| Formula | Case | Method | d(O–Sb) for the 4th–6th nearest Sb atoms [angstrom] | O–Sb stretching force constant for the 4th to 6th nearest Sb atoms [eV/Å²] |
|---|---|---|---|---|
| cubic aluminium antimonide | oxygen interstitial (Oᵢ), in the q = -2 charge state | DFT-PBEsol | 3.39 | 0.9 |